{"compound": "VN", "space_group": "P6̄m2", "system": "vacancy-assisted platinum migration, on N's site, paired with a vacancy of N, rich limits set by the pure elements or spontaneous vacancies, ignoring other compounds", "method": "r2SCAN", "remark": "this method missed its lab check; may not be converged with the cell's size; an upper bound; diffusion in real samples may be far faster", "Ea for diffusion, equilibrium cv, V-rich [eV]": 3.72, "Ea for diffusion, equilibrium cv, N-rich [eV]": 6.43}